First-principles data

monoclinic Ca2TiMoO6 (calcium titanium molybdenum oxide) [P2_1/c, #14] by r²SCAN+U => electron effective mass perpendicular to the ab plane 0.75 m_e, m_e*[010] 1.3 m_e, electron m* (∥ a) 1.4 m_e
rhombohedral intermetallic La2Mg12Ag5 [R-3m, #166] by r²SCAN => unscreened intraband plasma energy 3.42 eV, minimum principal-axis bare plasma energy ħω_p,min 3.22 eV, lowest bulk plasmon energy 9.86 eV, plasmonic quality factor −ε_1/ε_2 at 633 nm 0.84, absorptance averaged over the solar spectrum in the opaque limit 31 %, light transmittance τ_v of a 10 nm layer 33 %
orthorhombic Rb2ZnCl4 (rubidium tetrachlorozincate) [Pnma, #62] by r²SCAN+rVV10 => formation energy relative to the convex hull 0.0 meV per atom, cohesive energy E_c 3.22 eV atom⁻¹, volumetric mass density 3.07 g/cm^3
Cs2Np2SnSe6 [C2/m] by r²SCAN+rVV10 shifted to the HSE06 gap => computed energy difference ΔE (absorption onset minus band gap) 0.07 eV, lowest photon energy with direct absorption coefficient α_dir ≥ 10 μm⁻¹ 1.47 eV, absorption coefficient at 589 nm from direct transitions 0.072 per μm, maximum theoretical PV efficiency for a 0.5-micrometer-thick absorber (direct absorption only) 24.0 %
monoclinic FeTi5N6 (iron titanium nitride) [C2/m, #12] by r²SCAN => C46 16.3 GPa
orthorhombic ZrPdP (zirconium palladium phosphide) [Pnma, #62] by r²SCAN => 450 nm reflectance 46 %, 550 nm reflectance 48 %, 633 nm reflectance 50 %, 650 nm reflectance 49 %
monoclinic PbTcO4I [C2/m, #12] by r²SCAN+rVV10 => Pb 6s electron count per atom (filled states) 1.9, occupied Pb 6s band center relative to the valence band maximum -6.63 eV, Pb 6p electron count per atom (filled states) 1.1, occupied Pb 6p band center relative to the valence band maximum -3.62 eV, Tc 4d electron count per atom (filled states) 4.2, occupied Tc 4d band center relative to the valence band maximum -6.34 eV
Sr5Pb3 [I4/mcm] by r²SCAN => 4d-projected local density of states at the Fermi level per eV per strontium atom 0.16, 6s-projected local density of states at the Fermi level per eV per lead atom 0.002, 6p-projected local density of states at the Fermi level per eV per lead atom 0.33
orthorhombic La4BiNSe2 [Cmcm, #63] by HSE06 => computed energy band gap 0.00 eV
monoclinic OsO(PO4) [C2/c, #15] by r²SCAN => formation energy relative to the convex hull 0.0 meV per atom, cohesive energy E_c 5.37 eV atom⁻¹, volumetric mass density 5.80 g/cm^3, E_form (SOC) -1.704 eV atom⁻¹
monoclinic intermetallic Ca2Ag2In [C2/c, #15] by r²SCAN => electric field gradient V_zz at Ca 0.75 ×10²¹ V/m², electric field gradient asymmetry η at the calcium nucleus 0.37, absolute value of the nuclear quadrupole coupling constant of calcium 0.735 MHz, highest ν_NQR(Ca) 0.155 MHz, electric field gradient V_zz at Ag 12.8 ×10²¹ V/m², electric field gradient asymmetry η at the silver nucleus 0.09
Ba3Si6O12N2 [P-3] by r²SCAN shifted to the HSE06 gap => lowest photon energy with direct absorption coefficient α_dir ≥ 1 μm⁻¹ 7.14 eV, computed energy difference ΔE (absorption onset minus band gap) 0.79 eV, lowest photon energy with direct absorption coefficient α_dir ≥ 10 μm⁻¹ 8.04 eV, absorption coefficient at 589 nm from direct transitions 0.00 per μm, maximum theoretical PV efficiency for a 0.5-micrometer-thick absorber (direct absorption only) 0.0 %
monoclinic ScZr2TiN4 (scandium zirconium titanium nitride) [P2/m, #10] by r²SCAN => absorptive part of the interband relative permittivity at 3 eV 2.0, absorptive part of the interband relative permittivity at 5 eV 6.8
tetragonal YMnRuP2 (yttrium manganese ruthenium phosphide) [I-4m2, #119] by r²SCAN => 4d-projected local density of states at the Fermi level per eV per yttrium atom 0.44, 3d-projected local density of states at the Fermi level per eV per manganese atom 0.79, 4d-projected local density of states at the Fermi level per eV per ruthenium atom 0.79, 3p-projected local density of states at the Fermi level per eV per phosphorus atom 0.20
monoclinic C10H16CoN2O4S4 [P2_1/c, #14] by r²SCAN+rVV10 => NN Co–O separation 2.05 Å
orthorhombic intermetallic Rb4Mg2PbSn [Amm2, #38] by r²SCAN => Sn 5s electron count per atom (filled states) 1.7, occupied Sn 5s band center relative to the valence band maximum -6.45 eV, Sn 5p electron count per atom (filled states) 4.1, occupied Sn 5p band center relative to the valence band maximum -0.81 eV